Simulation summary

Compound	Symmetry	Case	Theory	Remark	Result
BeO (beryllia)	P42/mnm	substitutional gallium impurity at the beryllium site, 1-in-16 replacement	MACE-MPA-0 (machine-learned potential)	-	substitution energy 4.35 eV
LiSrTiH6	F-43m	-	DFT (PBEsol)	-	lattice constant a 7.568 Å
ordered Hf0.5Zr0.5Se2	C2/m	2D form, thickness of 2 layers	HSE06@PBE	-	ionization potential 5.88 eV
Li2Ga2TaVS8	C2/m	-	DFT (PBEsol)	doubtful: the cell and its end members may not have kept one structure	energy of mixing from LiGaVS4 and LiGaTaS4 in the Imma structure -18.59 meV/atom
(101) Th3Ge2 surface	P4/mbm	film 7.3 angstroms in thickness	DFT (PBEsol)	-	calculated band gap 0.00 eV
InGaNSb	P3m1	(11-20) surface, 7.8 Å film	DFT (LDA)	-	ionization potential 4.64 eV
TiWSi4	F222	neutral W vacancy, 36-atom cell	optB86b-vdW	-	density of states within about 0.4 eV of the Fermi level 0.346 states/eV per atom
diamond-cubic Ge	Fd-3m	(111) surface, 10.0 Å film, hydrogen-capped	DFT (r2SCAN)	-	ionization potential 4.69 eV
(100) cristobalite-type boron arsenate surface	-	film 9.0 angstroms in thickness	DFT (PBE)	doubtful: it includes the strain energy of another functional's geometry	surface energy 1.37 J/m²
ZrSeTe	P3m1	2D form, thickness of 2 layers	DFT (LDA)	doubtful	work function 5.17 eV
HfSnS2Se2	Pm	-	PET-OMat-S+D3(BJ) (machine-learned potential)	-	volume 23.8 Å³ per atom
ordered Rb0.5K0.5LaMg2O4	I4/mmm	-	DFT (PBEsol)	doubtful	hole mass (harmonic mean over directions) 1.520 m_e
ordered YSc0.5In0.5N2	I4/mmm	-	r2SCAN+SOC	doubtful: it includes the strain energy of another functional's geometry	energy of formation -1.45 eV per atom
(001) E-phase TiNiSi surface	-	film 7.0 angstroms in thickness	DFT (PBEsol)	-	density of states within about 0.2 eV of the Fermi level 1.034 states/eV per atom
Hg2ZnSeTe2	Imm2	(100) surface, 6.6 Å film	DFT (PBEsol)	-	mean distance to the nearest neighbour 2.609 Å; distance between the film's outermost nuclei 5.026 Å; shortest distance between two atoms 2.400 Å
TiNbCN	P4/mmm	substitutional tungsten impurity at the niobium site, 1-in-8 replacement	DFT (PBE)	-	density of states within about 0.4 eV of the Fermi level 0.388 states/eV per atom